We ran HSE06 ΔSCF on r2SCAN+rVV10 geometries on a Cl atom (in Cl3Hf; bonded to Hf; Cl-Hf 2.34 Å) of reacted HfCl4 (split into Cl3Hf (on Hf and O) and Cl (on Hf)) on clean amorphous HfO2 surface (0.84 nm⁻² coverage) (remark: its lab check passed, but had no case like this; one small patch, and a learned potential made the glass; other products may be lower) and found that its E_B(Cl 2p3/2) (adsorbate-free surface E_vac = 0, calibrated to one experimental line) is 204.05 eV.